Be2SnSiPAs3 (P1); r²SCAN; volume: 20.0 Å³/atom
Pt₂ZrSSe₅ (P3m1); r²SCAN (remark: doubtful: it includes the strain energy of another functional's geometry); formation enthalpy: -0.81 eV atom⁻¹
PdIr₃Sc₂Si₄ (P4̄m2); r²SCAN; density of states within about 0.2 eV of the Fermi energy: 0.373 states/eV per atom; shear modulus (VRH average): 57.01 GPa; Hill-averaged Young's modulus: 155.3 GPa; elastic modulus C11: 243.1 GPa; elastic modulus C12: 137.3 GPa; elastic modulus C13: 162.8 GPa
SnZr₂ (I4/mcm); RPA@r²SCAN; formation enthalpy: -0.53 eV atom⁻¹